Calculated properties

With r2SCAN+rVV10, we obtain for monoclinic Na2InAsTe4 in P2/m a formation enthalpy of -0.55 eV per atom.
With r2SCAN meta-GGA, we obtain for triclinic Ni5Cu3Zn3 in P1 a formation enthalpy of -0.08 eV per atom.
Calculations on tetragonal Ca2Pd4SnSi3 in P-4m2 with r2SCAN meta-GGA yield a formation enthalpy of -0.73 eV per atom.
Calculations on orthorhombic RuSbAs in Pmn21 with r2SCAN meta-GGA yield a formation enthalpy of -0.35 eV per atom.
With r2SCAN meta-GGA, we obtain for rhombohedral Ta7W in R-3m a formation enthalpy of -0.02 eV per atom.
Calculations on tetragonal CoGaAlO4 in P4122 with r2SCAN+U yield a formation enthalpy of -2.39 eV per atom.
Calculations on WCo2Rh in Cmcm with r2SCAN meta-GGA yield a formation enthalpy of -0.04 eV per atom.
Calculations on K2Ga4O7 in P-31m with r2SCAN meta-GGA yield a formation enthalpy of -2.07 eV per atom.